{"compound": "first transition state in the aqueous cleavage of the B-O bond of BF2-OSi(OH)3 (a cluster model of borosilicate glass) by HF with H3PO4", "system": "3 further explicit waters, etchant at 1 mol/L, its parts already together, associative path; at this point: B-F forms and 2 H transfers", "method": "B3LYP-D4/C-PCM", "distance between the central B and the leaving O [Å]": 1.351, "imag. freq. (abs. value) [cm^-1]": 150, "incipient B–F bond length [Å]": 2.049, "angle between the incoming and leaving groups at the reaction center [°]": 101}
{"compound": "second transition state in the aqueous cleavage of the B-O bond of B(OH)2-OSi(OH)3 (a cluster model of borosilicate glass) by HF", "system": "1 further explicit water, etchant at 1 mol/L, associative path; at this point: H transfer", "method": "B3LYP-D4/C-PCM", "distance between the central B and the leaving O [Å]": 1.460, "imag. freq. (abs. value) [cm^-1]": 210}
{"compound": "transition state for the gas-phase ligand-exchange reaction SiH(OCH3)3 + BH3 → SiH2(OCH3)2 + BH2OCH3", "system": "singlet reaction channel", "method": "ωB97X-D3(BJ)", "d(B–O) of the forming bond [Å]": 1.45, "Mayer's bond order for the nascent boron-oxygen bond": 0.88}
{"compound": "second intermediate in the aqueous cleavage of the B-O bond of BF2-OSi(OH)3 (a cluster model of borosilicate glass) by HF2⁻ with NH4⁺", "system": "3 further explicit waters, etchant at 1 mol/L, its parts already together, associative path; at this point: adduct", "method": "B3LYP-D4/C-PCM", "distance between the central B and the leaving O [Å]": 1.518}
{"compound": "the second transition state in the aqueous cleavage of the B-O bond of B(OH)2-OSi(OH)3 (a cluster model of borosilicate glass) by F⁻", "system": "1 further explicit water, etchant at 1 mol/L, associative path; at this point: B-O breaks", "method": "B3LYP-D4/C-PCM", "distance between the central B and the leaving O [Å]": 2.431, "imag. freq. (abs. value) [cm^-1]": 105}
{"compound": "first transition state in the aqueous cleavage of the B-O bond of B(OH)2-OSi(OH)3 (a cluster model of borosilicate glass) by acid hydrolysis with H3O⁺", "system": "2 further explicit waters, etchant at 1 mol/L, associative path; at this point: B-O forms", "method": "B3LYP-D4/C-PCM", "distance between the central B and the leaving O [Å]": 1.407, "imag. freq. (abs. value) [cm^-1]": 193, "incipient B–O bond length [Å]": 1.887, "angle between the incoming and leaving groups at the reaction center [°]": 100}